Computed values

formula; system; theory; remark; surface work function in the presence of the adsorbate [eV]
bare cubic TaN(100), distorted; intact adsorbed NO, coverage 0.65 per nm²; r2SCAN on r2SCAN+rVV10 geometries; "the thin slab distorts; the surface is metastable, as it has a lower form; a bond of the surface opens"; 3.68
bare Ta(110) surface; adsorbed product of the step AlMe2* → AlMe* + Me* (earlier: AlMe3 monomer dissociates at its bond to Me), surface coverage 0.81 nm⁻²; r2SCAN on r2SCAN+rVV10 geometries; the product may have lower forms; 4.31
pristine (010) facet of Pnma NiSi (smallest lattice constant b); intact adsorbed MeNH2, surface coverage 0.89 nm⁻²; r2SCAN on r2SCAN+rVV10 geometries; "the thin slab distorts; the surface is metastable, as it has a lower form"; 3.83
Ru(0001), with a full layer of H in fcc hollows; intact adsorbed InCl3, coverage 0.99 per nm²; r2SCAN on r2SCAN+rVV10 geometries; -; 6.37
bare Pd(111) surface; intact adsorbed SiMe3(NMe2), surface coverage 0.95 nm⁻²; r2SCAN on r2SCAN+rVV10 geometries; -; 3.96
bare W(110) surface; intact adsorbed Si(nPr)Cl3, surface coverage 0.88 nm⁻²; r2SCAN on r2SCAN+rVV10 geometries; at best metastable, as a reacted form is lower; 4.00
clean C54-TiSi2(001); reacted CF (split into C (on Si and Ti) and F (on Ti)), surface coverage 0.64 nm⁻²; r2SCAN on r2SCAN+rVV10 geometries; "the thin slab distorts; the surface is metastable, as it has a lower form; other products may be lower"; 4.14